Calculated properties

We ran G0W0@ωB97X-D3(BJ)//ωB97X-D3(BJ) on gaseous nPrCHO (name: butanal) (remark: not checked against measurements) and found that its ionization energy of occupied level 12, counted from the highest, degenerate levels grouped is 20.7 eV, its ionization energy of occupied level 13, counted from the highest, degenerate levels grouped is 23.4 eV, its ionization energy of occupied level 14, counted from the highest, degenerate levels grouped is 25.6 eV and its ionization energy of occupied level 15, counted from the highest, degenerate levels grouped is 32.3 eV.